Calculated properties

rhombohedral bismuth(III) telluride by r2SCAN+rVV10 -> cohesive energy 2.79 eV per atom [measured: cohesive energy 2.34 eV per atom (heats of formation)]
L12 LaPd3 (Pm-3m) by r2SCAN+rVV10 -> cohesive energy 5.21 eV per atom
chalcopyrite CuInSe2 (I-42d) by r2SCAN+rVV10 -> cohesive energy 3.58 eV per atom [measured: cohesive energy 3.239 eV per atom (mass spectrometry)]
silver iodate (No. 29) by r2SCAN+rVV10 -> cohesive energy 3.00 eV per atom
Laves phase CsBi2 by DFT-r2SCAN -> cohesive energy 2.10 eV per atom
D023 hafnium trialuminide (No. 139) by DFT-r2SCAN -> cohesive energy 4.72 eV per atom
cesium magnesium tin selenide Cs2MgSn3Se8 (No. 19) by DFT-r2SCAN -> cohesive energy 3.25 eV per atom
CdFe2O4 spinel ferrite by DFT-r2SCAN -> cohesive energy 4.62 eV per atom
barium cobalt fluoride BaCoF4 (No. 36) by DFT-r2SCAN -> cohesive energy 4.94 eV per atom
FeB-type manganese monoboride by r2SCAN+rVV10 -> cohesive energy 5.38 eV per atom
yttrium hexaboride (No. 221) by DFT-r2SCAN -> cohesive energy 6.36 eV per atom
gamma-silver tungsten oxide by r2SCAN+rVV10 -> cohesive energy 5.13 eV per atom
Tl (P63/mmc) by r2SCAN+rVV10 -> cohesive energy 2.35 eV per atom [measured: cohesive energy 182.2 kJ/mol, or 1.888 eV per atom (sublimation enthalpy to atoms)]
CaF2-type cobalt disilicide, structure relaxed at the r²SCAN level by RPA -> cohesive energy 4.70 eV per atom [measured: cohesive energy 341.1 kcal/mol, or 4.931 eV per atom (latent heat of sublimation)]
B2 thallous chloride, structure relaxed with r2SCAN+rVV10 by AFQMC -> cohesive energy 3.01 eV per atom [measured: cohesive energy 508 kJ/mol (heats of formation)]
CaSnSiO5 (No. 15) by r2SCAN+rVV10 -> cohesive energy 5.91 eV per atom
helvine (Be3Mn4Si3O12S) by DFT-r2SCAN -> cohesive energy 5.88 eV per atom
Sn2P2S6 (Pc) by DFT-r2SCAN -> cohesive energy 3.52 eV per atom
lithium zinc germanide Li2ZnGe (No. 216) by r2SCAN+rVV10 -> cohesive energy 2.60 eV per atom
CdCl2-type cobalt dichloride (No. 166) by DFT-r2SCAN -> cohesive energy 3.44 eV per atom [measured: cohesive energy 3.47 eV per atom]
pseudowollastonite-type strontium metasilicate by DFT-r2SCAN -> cohesive energy 6.25 eV per atom
erlichmanite (osmium disulfide), structure relaxed at the r²SCAN level by RPA -> cohesive energy 5.17 eV per atom [measured: cohesive energy 5.11 eV per atom (heats of formation)]
AlB2-type MnB2 (P6/mmm) by r2SCAN+rVV10 -> cohesive energy 5.71 eV per atom
cubic Laves phase LuAl2 (No. 227) by r2SCAN+rVV10 -> cohesive energy 4.57 eV per atom